Task: estimate the optB88-vdW//rev-vdW-DF2 result for HCOOH* dissociation to CHOH* + O* on CH$_{3}$/Ru(0001) with 5.9 CH$_{3}$ species/nm² (simulation cell of 1.02 nm² in the surface plane) (remark: the same calculation in rev-vdW-DF2 missed its lab check on clean surfaces' barriers; an adsorbed state may be short-lived).
Answer: E$_{TS}$ − E(separately adsorbed products) 1.09 eV